Calculated properties

Within r2SCAN+U, LaNiO3 (R-3c) is found to have an average linear thermal expansion coefficient at 300 K of 10.4 ×10⁻⁶ K⁻¹, a mean linear CTE at 300 K (full QHA) of 11.1 ×10⁻⁶ K⁻¹, a thermal expansivity due to electrons of 0.1 ×10⁻⁶ K⁻¹, a Grüneisen parameter γ at 300 K of 1.73, a (∂P/∂T)_V at 300 K of 5.2 MPa/K and a volumetric expansion from zero-point vibrations relative to the static lattice of 0.76 % of volume. In the lab, LaNiO3 (R-3c) shows a linear thermal expansion coefficient of 12.5 10⁻⁶/K (rhombohedral). GaO (P41212) was studied in r2SCAN, where its average linear thermal expansion coefficient at 300 K equals 0.0 ×10⁻⁶ K⁻¹, its mean α_L (300–1000 K) equals 1.3 ×10⁻⁶ K⁻¹, its mean linear CTE at 300 K (full QHA) equals 0.0 ×10⁻⁶ K⁻¹, its Grüneisen parameter γ at 300 K equals 0.01, its (∂P/∂T)_V at 300 K equals 0.01 MPa/K and its volumetric expansion from zero-point vibrations relative to the static lattice equals 0.55 % of volume. Within r2SCAN, chalcopyrite ZnGeAs2 is found to have an average linear thermal expansion coefficient at 300 K of 7.2 ×10⁻⁶ K⁻¹, a mean α_L (300–1000 K) of 7.7 ×10⁻⁶ K⁻¹, a mean linear CTE at 300 K (full QHA) of 7.4 ×10⁻⁶ K⁻¹, a Grüneisen parameter γ at 300 K of 0.86, a (∂P/∂T)_V at 300 K of 1.5 MPa/K and a volumetric expansion from zero-point vibrations relative to the static lattice of 0.40 % of volume. Within r2SCAN, BaHfB2O6 (R-3c, no. 167) is found to have an average linear thermal expansion coefficient at 300 K of 4.7 ×10⁻⁶ K⁻¹, a mean α_L (300–1000 K) of 5.7 ×10⁻⁶ K⁻¹, a mean linear CTE at 300 K (full QHA) of 4.8 ×10⁻⁶ K⁻¹, a Grüneisen parameter γ at 300 K of 0.58, a (∂P/∂T)_V at 300 K of 1.2 MPa/K and a volumetric expansion from zero-point vibrations relative to the static lattice of 0.60 % of volume.